Computed values

Crystal	System	Theory	Remark	0 K thermochemical threshold energy [eV]
the gas-phase dissociative electron attachment e⁻ + GaHBr2 → GaHBr + Br⁻	-	PBE0-D3(BJ)//ωB97X-D3(BJ)	not checked against measurements	0.43
dissociative electron attachment to gas-phase CaI yielding I⁻ and Ca	-	B2GP-PLYP-D3(BJ)//ωB97X-D3(BJ)	not checked against measurements	-0.06
gas-phase EI fragmentation ScCl3(AsH3) + e⁻ → [ScCl2(AsH3)]⁺ + Cl + 2e⁻	-	CCSD(T)//ωB97X-D3(BJ)	not checked against measurements	11.64
gas-phase ion-pair formation e⁻ + InMe2I → InMe2⁺ + I⁻ + e⁻	-	B2GP-PLYP-D3(BJ)//ωB97X-D3(BJ)	not checked against measurements	6.10
gas-phase dissociative ionization e⁻ + Ge(CH2tBu)Cl3 → Ge(CH2tBu)Cl2⁺ + Cl + 2 e⁻	-	r2SCAN-D4//ωB97X-D3(BJ)	not checked against measurements	11.20
the gas-phase dissociative ionization e⁻ + InPhCl2 → InCl2⁺ + Ph + 2 e⁻	-	ωB97M-V//ωB97X-D3(BJ)	not checked against measurements	11.23
the gas-phase dissociative ionization e⁻ + InH(NH2)2 → In(NH2)2⁺ + H + 2 e⁻	-	ωB97M-V//ωB97X-D3(BJ)	not checked against measurements	9.71
gas-phase dissociative electron attachment e⁻ + SiEt(NMe2)2 → SiEt(NMe2)⁻ + NMe2	-	r2SCAN-D4//ωB97X-D3(BJ)	not checked against measurements	2.17
the gas-phase dissociative ionization e⁻ + Co(MeCp) → Co + MeCp⁺ + 2 e⁻	-	ωB97M-V//ωB97X-D3(BJ)	not checked against measurements; unsure, as CCSD(T) disagrees; a ground state's spin is unsure	10.92
dissociative electron capture by gaseous TeF5 to give TeF4⁻ and atomic fluorine	-	r2SCAN-D4//ωB97X-D3(BJ)	not checked against measurements	-0.16
gas-phase EI fragmentation RhF(OH) + e⁻ → [Rh(OH)]⁺ + F + 2e⁻	-	PBE0-D3(BJ)//ωB97X-D3(BJ)	not checked against measurements; a ground state's spin is unsure	12.63
gas-phase ion-pair formation e⁻ + Si(OMe)3(OtBu) → Si(OMe)2(OtBu)⁺ + OCH3⁻ + e⁻	-	r2SCAN-D4//ωB97X-D3(BJ)	not checked against measurements	9.51
dissociative electron capture by gaseous ZrFCl2 to give ZrFCl⁻ and atomic chlorine	-	PBE0-D3(BJ)//ωB97X-D3(BJ)	not checked against measurements; a ground state's spin is unsure	4.19
gas-phase dissociative ionization e⁻ + Mo(O)MeCl → Mo(O)Me⁺ + Cl + 2 e⁻	-	PBE0-D3(BJ)//ωB97X-D3(BJ)	not checked against measurements	12.19
gas-phase electron-impact dissociative ionization VCl3I + e⁻ → I⁺ + VCl3 + 2e⁻	-	CCSD(T)//ωB97X-D3(BJ)	not checked against measurements; some of this molecule's thresholds have a large triples correction; includes a large, rough spin-orbit shift	12.11
gas-phase dissociative ionization e⁻ + PCl2(OiPr) → PCl(OiPr)⁺ + Cl + 2 e⁻	-	B2GP-PLYP-D3(BJ)//ωB97X-D3(BJ)	not checked against measurements	10.67
gas-phase dissociative ionization e⁻ + CuCl(NCMe) → Cu(NCMe) + Cl⁺ + 2 e⁻	NCMe: acetonitrile	CCSD(T)//ωB97X-D3(BJ)	not checked against measurements	18.09
gas-phase dissociative electron attachment e⁻ + MoO(OMe)2 → MoO(OMe) + OCH3⁻	-	B2GP-PLYP-D3(BJ)//ωB97X-D3(BJ)	not checked against measurements; a ground state's spin is unsure	2.53
gas-phase dissociative ionization e⁻ + hfac → CF3C(O)CHCO + CF3⁺ + 2 e⁻	parent molecule: the neutral radical of the hexafluoroacetylacetonato ligand	PBE0-D3(BJ)//ωB97X-D3(BJ)	not checked against measurements	10.00
gas-phase EI fragmentation MnO3 + e⁻ → [MnO2]⁺ + O + 2e⁻	-	B2GP-PLYP-D3(BJ)//ωB97X-D3(BJ)	not checked against measurements; the double hybrid and the other functionals disagree; a ground state's spin is unsure; spin-contaminated; an electronic state is unsure	18.13
gas-phase dissociative ionization e⁻ + Si(NMe2)2(OMe) → Si(NMe2)2⁺ + OCH3 + 2 e⁻	-	B2GP-PLYP-D3(BJ)//ωB97X-D3(BJ)	not checked against measurements	10.31
gas-phase dissociative electron attachment e⁻ + Mo(CO)2(CNMe) → Mo(CO)(CNMe)⁻ + CO	CNMe: methyl isocyanide	PBE0-D3(BJ)//ωB97X-D3(BJ)	not checked against measurements	1.58
gas-phase dissociative ionization e⁻ + CuCp(PMe3) → CuCp + PMe3⁺ + 2 e⁻	-	B2GP-PLYP-D3(BJ)//ωB97X-D3(BJ)	not checked against measurements	10.11
RuI⁻ formation from gaseous RuI(CO) by electron-induced dipolar dissociation with loss of CO⁺	-	r2SCAN-D4//ωB97X-D3(BJ)	not checked against measurements; a ground state's spin is unsure	14.42
Ni(CO)3⁻ formation from gaseous Ni(C2H4)(CO)3 by electron-induced dipolar dissociation with loss of C2H4⁺	-	ωB97M-V//ωB97X-D3(BJ)	not checked against measurements	9.98
dissociative (e,2e) ionization of gas-phase Al(O2CH) to Al⁺ and neutral O2CH	-	B2GP-PLYP-D3(BJ)//ωB97X-D3(BJ)	not checked against measurements	11.37
the gas-phase dissociative ionization e⁻ + GeEt4 → GeEt3⁺ + C2H5 + 2 e⁻	-	B2GP-PLYP-D3(BJ)//ωB97X-D3(BJ)	not checked against measurements	9.28
gas-phase ion-pair dissociation e⁻ + GaH2(NH3) → GaH(NH3)⁺ + H⁻ + e⁻	-	CCSD(T)//ωB97X-D3(BJ)	not checked against measurements	8.30
loss of H⁻ from SeHCl on gas-phase electron attachment to leave neutral SeCl	-	ωB97M-V//ωB97X-D3(BJ)	not checked against measurements	2.21
gas-phase ion-pair formation e⁻ + Zr(CH2SiMe3)Cl3 → ZrCl3⁻ + CH2SiMe3⁺ (rearranged) + e⁻	-	PBE0-D3(BJ)//ωB97X-D3(BJ)	not checked against measurements; a ground state's spin is unsure	8.23
gas-phase dissociative ionization e⁻ + tBuSH → CH3C(CH2)(CH3)SH⁺ (rearranged) + H + 2 e⁻	parent molecule: tert-butanethiol	CCSD(T)//ωB97X-D3(BJ)	not checked against measurements	10.52
gas-phase ion-pair formation e⁻ + CoCp(CO)(NH3) → CoCp(NH3)⁻ (as loosely held pieces) + CO⁺ + e⁻	-	ωB97M-V//ωB97X-D3(BJ)	not checked against measurements; the double hybrid and the other functionals disagree; a ground state's spin is unsure; a structure keeps a stray imaginary mode	15.70